r2SCAN predicts that interstitial O near the interface of amorphous Al2O3 on amorphous InGaZn4O7 (0.7 Å into the amorphous Al2O3 from interface 1, bonded to 1 Al + 3 Zn at charge +1, bonded to 1 Al + 1 Ga + 1 Zn at charge -2) (remark: one site in one model; a metastable level in HSE06; the glass itself may hold the carrier; not converged with the cell's size; the same calculation in HSE06 missed its lab check) has a defect level (-1/-2) above E$_V$ of a-InGaZn$_4$O$_7$ of 0.65 eV.
TASK gives near-interface Mg_Hf in an a-HfO$_2$/a-InGaZn$_4$O$_7$ stack (0.7 Å from interface 1 in a-HfO$_2$, coordinated by 5 O) (remark: one site in one model; a metastable level in HSE06; involves a charge at which the stack's own anions bond to each other; not converged with the cell's size; the same calculation in HSE06 missed its lab check) a defect level (+2/+1) above E$_V$ of a-InGaZn$_4$O$_7$ of 0.54 eV.